First-principles data

r2SCAN-D4//ωB97X-D3(BJ) gives the reaction RuH$_{2}$(PF$_{3}$)$_{4}$(g) → RuH(PF$_{3}$)$_{4}$(g) + H(g) (remark: not checked against measurements) an energy required to break the bond at T = 0 K of 3.11 eV. r2SCAN gives a titanium vacancy defect neighboring vanadium replacing titanium in C54 titanium disilicide in Fddd (in the energetically most favorable arrangement on its migration route) (remark: a rival form or path lies close; not checked against measurements) a minimum principal component of the elastic dipole tensor (positive = expansive) of -10.6 eV, a P$_{2}$, elastic dipole tensor eigenvalue with P$_{1}$ ≤ P$_{2}$ ≤ P$_{3}$ (positive for expansion) of -7.5 eV and a P$_{1}$ (elastic dipole principal values ordered P$_{1}$ ≥ P$_{2}$ ≥ P$_{3}$, positive for dilatation of the crystal) of -5.2 eV. RPBE//rev-vdW-DF2 predicts that the reaction Mo(CH2CHCH2)Cp(CO)2* → Mo(CH2CHCH2)Cp(CO)* + CO* on Mo(110) precovered with 1.7 (Cp) per nm² (1.75 nm² of surface per periodic cell) (remark: an adsorbed state may be short-lived) has an activation barrier relative to the adsorbed reactant of 0.46 eV. PBEsol gives a germanium vacancy defect neighboring silicon replacing germanium in rutile germania in P4$_{2}$/mnm (in the energetically most favorable arrangement on its migration route) (remark: a rival form or path lies close; not checked against measurements) a lowest eigenvalue of the elastic dipole tensor in charge state -4, with the Fermi level at the VBM (positive for lattice expansion) of 2.4 eV, an elastic dipole tensor, middle principal component, q = -4, E$_{F}$ at VBM, positive if the defect expands the lattice of 7.0 eV and an elastic dipole tensor, max. principal value (q = -4, E$_{F}$ at VBM, > 0 for expansion) of 11.8 eV. r2SCAN+rVV10 gives tricarbonyl(trimethylenemethane)ruthenium adsorbed on a full inhibitor layer of benzenethiol (bound by PhSH → C6H5S* + ½ H2; 2.8 per nm²), less one molecule per cell, on bare TiN(100) slab (cell footprint 1.78 nm²) (remark: not checked against measurements; its electronic state is in doubt) a molecular adsorption energy, E(surface + molecule) − E(surface) − E(molecule) of -1.04 eV. harmonic transition-state theory on RPBE//rev-vdW-DF2 predicts that *N$_{2}$H$_{4}$ → *NH$_{2}$NH + *H on NH*-precovered Ir(111), 7.8 NH* nm⁻² (1.03 nm² of surface per periodic cell) (remark: the layer rearranges into a higher form than its reference, and a lower one may exist; the reactant is unbound in this method, so this means little) has a log10 of the forward rate constant in s⁻¹ at 200 °C of 4.9, a log10 of the forward rate constant in s⁻¹ at 300 °C of 6.3 and a log10 of the forward rate constant in s⁻¹ at 400 °C of 7.3. PBEsol predicts that a manganese substitutional in aluminum in Fm$\bar{3}$m (remark: it may have changed its form; this method missed its lab check) has a formation energy relative to the unstrained crystal at -2% biaxial strain in the (111) plane of -120 meV. r2SCAN predicts that a Ga atom (bonded to 4 O; 3.05 Å from the defect) at an O vacancy (charge +2; the missing O was bonded to 2 Ga and 1 Zn; nearest metals Zn at 2.8 Å, Ga at 3.0 Å, Ga at 3.1 Å, Ga at 3.1 Å and Zn at 3.1 Å) in reduced-density amorphous InGaZnO$_{4}$ (ρ = 5.24 g cm⁻³) (remark: not checked against measurements; a learned potential made the glass; includes a lasting rearrangement of the glass; without the cell's charged background, about 0.2 eV higher per unit of positive charge; with the core hole its sign may differ) has a ΔE$_{B}$(Ga 1s, initial state) with respect to the pristine-film Ga average of 0.55 eV and an initial-state ΔBE(Ga 1s) vs. the same atom without the defect of 0.11 eV.